Q: What does DFT-r2SCAN give for an O atom (bonded to 2 In and 1 Ga; to 3 In and 1 Ga without the defect; 3.93 Å from the defect) at an O vacancy holding one H (charge -1; as H on metal; the missing O was bonded to 2 In, 1 Ga and 1 Zn; nearest metals In at 2.0 Å, In at 2.2 Å, Zn at 2.5 Å, Ga at 3.0 Å and Zn at 3.1 Å) in a-InGaZnO (In:Ga:Zn = 2:1:3) (remark: not checked against measurements; a learned potential made the glass; metals trap two of the electrons, and in HSE06 such forms are almost never as stable as charge +1; without the cell's charged background, about 0.2 eV higher per unit of positive charge; with the core hole its sign may differ)?
A: The initial-state O 1s binding energy relative to the average for oxygen in the defect-free film is -0.18 eV and the initial-state O 1s core-level shift (CLS) from the same atom's binding energy in the pristine structure is -0.05 eV.